DFT results

Within DFT-r2SCAN, lead difluoride (PbF<sub>2</sub>) (Fm-3m) is found to have a CB to CB+1 separation ΔE at the CBM k-point of 3.52 eV, a closest approach in energy of the top valence band to the next lower band around the VBM of 1.62 eV, a smallest principal effective mass of holes of 4.60 mₑ, a m<sub>h</sub>* along the heaviest direction of 4.60 mₑ, an energy separation between the VBM and the opposite-spin valence band edge of 0.00 eV and a vertical energy spacing from the valence band edge to the next band below of 1.69 eV.
CsSbO(OH)<sub>4</sub> (P-1) was studied in DFT-r2SCAN, where its CB to CB+1 separation ΔE at the CBM k-point equals 2.26 eV, its closest approach in energy of the top valence band to the next lower band around the VBM equals 0.00 eV, its smallest principal effective mass of holes equals 14.65 mₑ, its m<sub>h</sub>* along the heaviest direction equals 42.38 mₑ, its energy separation between the VBM and the opposite-spin valence band edge equals 0.00 eV and its vertical energy spacing from the valence band edge to the next band below equals 0.08 eV.
Within DFT-r2SCAN, Hf(CN2)2 (Pn-3m) is found to have a CB to CB+1 separation ΔE at the CBM k-point of 0.00 eV, a closest approach in energy of the top valence band to the next lower band around the VBM of 0.00 eV, a smallest principal effective mass of holes of 1.25 mₑ, a m<sub>h</sub>* along the heaviest direction of 1.25 mₑ, an energy separation between the VBM and the opposite-spin valence band edge of 0.00 eV and a vertical energy spacing from the valence band edge to the next band below of 0.00 eV.
Within DFT-r2SCAN, Mg<sub>2</sub>ZnS<sub>3</sub> (Imm2) is found to have a CB to CB+1 separation ΔE at the CBM k-point of 1.78 eV, a closest approach in energy of the top valence band to the next lower band around the VBM of 0.00 eV, a smallest principal effective mass of holes of 0.89 mₑ, a m<sub>h</sub>* along the heaviest direction of 1.88 mₑ, an energy separation between the VBM and the opposite-spin valence band edge of 0.00 eV and a vertical energy spacing from the valence band edge to the next band below of 0.01 eV.